First-principles data

| formula | system | method | remark | result |
|---|---|---|---|---|
| pristine p(2×2)-reconstructed Si(100) with buckled dimers | Cl atom (bonded to Ta; Cl-Ta 2.30 Å) of intact adsorbed TaCl5, adsorbed at an areal density of 0.85/nm² | HSE06 ΔSCF on r2SCAN+rVV10 geometries | its lab check passed, but had no case like this; partly dissociated, with a bond stretched by over 18%; at best metastable, as a reacted form is lower; less sure, as electrons probably drifted into a level that the hole pulls down; a charge-transfer final state, so the main line may lie higher | EB(Cl 2p3/2) (adsorbate-free surface E_vac = 0, calibrated to one experimental line) 204.30 eV |
| hydroxylated α-cristobalite SiO2(101) (single silanols, 4.9 OH/nm²) | Cl atom (in ClH2HfO2; bonded to Hf; accepting an H bond from O) of the adsorbed product of the step O-HfCl2(OH)* + H2O → O-HfCl(OH)2* + HCl (earlier: HfCl4 binds at O-H and loses Cl as HCl, then H2O replaces the grafted group's Cl with OH, releasing HCl), adsorbed at an areal density of 0.61/nm² | PBEsol ΔSCF on r2SCAN+rVV10 geometries | its lab check passed, but had no case like this; the product may have lower forms | EB(Cl 2p3/2) (adsorbate-free surface E_vac = 0, calibrated to one experimental line) 204.95 eV |
| clean monoclinic HfO2(-111) surface | Cl atom (bonded to Hf of the surface) of reacted Si2Cl6 (split into Cl4Si2 (on Hf and O) and 2 × Cl (on Hf)), adsorbed at an areal density of 0.76/nm² | r2SCAN ΔSCF on r2SCAN+rVV10 geometries | its lab check passed, but had no case like this; other products may be lower | EB(Cl 2p3/2) (adsorbate-free surface E_vac = 0, calibrated to one experimental line) 203.09 eV |
| RuAl(110) (clean surface) | Cl atom (bonded to Al and 2 Ru of the surface) of reacted MoCl5 (split into Cl4Mo (on Al and Ru) and Cl (on Al and Ru)), adsorbed at an areal density of 1.00/nm² | r2SCAN ΔSCF on r2SCAN+rVV10 geometries | its lab check passed, but had no case like this; other products may be lower | BE(Cl 2p3/2) relative to the Fermi edge with single-line experimental calibration 198.96 eV |